compound & case & theory & remark & adsorption energy before reaction (negative if bound) [eV] & reaction energy (from the separated reactants to the product) [eV] & reaction energy (from the separated reactants to the product, at the best site found) [eV] \\
\hline
α-cristobalite SiO$_{2}$ cut along the (101) plane and hydroxylated to 4.9 Q³ Si–OH groups per nm² & etch step (*CH2)2(*O)SiF + H(g) → (*CH2)2SiF• + *OH (H• breaking the Si-O back bond, from the O side; CH2 in place of two of the site's O neighbours), periodic slab with a lateral area of 1.63 nm² & rev-vdW-DF2//r2SCAN+rVV10 & not checked against measurements & -0.09 & 0.87 & 0.60 \\